crystal	symmetry	case	measured	functional	remark	largest spin moment on one atom [μB]
TlNi3O6	C2/m	(010) surface, 12.7 Å film	-	HSE06	-	0.871
trigonal Li2NiO2	P-3m1, No. 164	-	-	LAK	-	1.655
trigonal RbNiInCl6	P312, No. 149	-	-	r2SCAN	-	1.624
monoclinic titanous chloride	C2/c, No. 15	free-standing 2D crystal, 2 layers	-	r2SCAN	-	0.861
monoclinic MnCoO4	C2/m, No. 12	free-standing 2D crystal, 1 layer	-	r2SCAN	-	2.678
triclinic MnCr2Se4	P-1, No. 2	-	-	PBEsol	-	3.882
trigonal Cs2UI6	P-3m1, No. 164	-	-	PBEsol	-	2.123
tetragonal NdSF	P4/nmm, No. 129	(001) face, 6.8 Å film	-	HSE06	-	2.841
MnWO4	Cmcm	-	MnWO4 (P2/c): ordered moment = 4.42 μB (for Mn)	MS-PBEl	not the ground state	4.520
monoclinic dipotassium hexabromoosmate	C2/m, No. 12	-	-	HSE12	-	1.522
trigonal TlMnAsI6	P312, No. 149	(11-20) face, 11.0 Å film	-	GAM	-	4.423
trigonal Rb2PuCl6	P-3m1, No. 164	-	-	HSE06	-	3.961